Crystal, Symmetry, Case, Theory, Remark, Conduction-band effective mass [m₀]
InBi₃STe₅, "Cm, No. 8", -, LDA, -, 0.16
C2H4P4, Cc, -, HSEsol, -, 1.47
Mg₃ZnCd₂S₄Se₂, "P1, No. 1", -, r²SCAN-L, -, 0.22
C6H16I2N2Pd, C2/c, at 4 GPa, r²SCAN-L, -, 1.08
MgAg₂ZrSe₄, "I-4, No. 82", -, r²SCAN, -, 0.87
CsMg₃CdAs₃, "Pmm2, No. 25", -, EV93, -, 0.39
Sn₂H₂Cl₄, "P2₁/c, No. 14", under 0.5 GPa pressure, r²SCAN+rVV10, doubtful, 1.44
C8H8BrNO2, P21, +2.25% shear strain between [100] and [010], rVV10, doubtful: the cell isn't fully relaxed, 4.30
β-SnSe, "Cmcm, No. 63", "biaxial ε∥ = -3%, (001) plane", AK13, -, 0.20
LiIn₂AsS₂, "I-4m2, No. 119", -, HSE06, -, 0.15
BaSi₄O₉, "C2, No. 5", -, PBEsol, -, 0.58
Mg₂CdZn₂Se₅, "I-4m2, No. 119", [100] axis strained uniaxially by +1.2%, PBEsol, -, 0.12
Ge4Sb2S7, R-3m, -2% uniaxial strain along [1-100], rev-vdW-DF2, doubtful, 0.22
C₆H₆Se₆, "P2₁/c, No. 14", lattice fixed to that of C₆H₆S₆, rVV10, doubtful, 1.16
C₁₈H₁₂N₂O₂, "P-1, No. 2", -, LDA, -, 4.10
C8H16N2O8S2, P-1, -, r²SCAN+D3(BJ), doubtful: the cell isn't fully relaxed, 4.10
BeHg₂Zn₂Se₅, "R3m, No. 160", -, MS0, doubtful: the gap is so narrow that the bands may be inverted, 0.05
Na2Pt3O4, Immm, -, TASK, -, 1.74
tetragonal LaVO₄, "I4₁/amd, No. 141", [100] axis strained uniaxially by -1%, PBEsol, -, 1.17
C₁₀H₄F₂O₂Se, "Pnma, No. 62", -, HSE06+D3, -, 2.56
Mg₃Se₂Te, "P3m1, No. 156", -, OFR2, -, 0.21
Mg₄S₂I₃Br, "Cm, No. 8", -, HISS, doubtful, 0.41
MgSbTe₂Cl, "C2/m, No. 12", -, r²SCAN, doubtful, 0.27
LiOsCl₆, "R-3, No. 148", -, r²SCAN, -, 1.08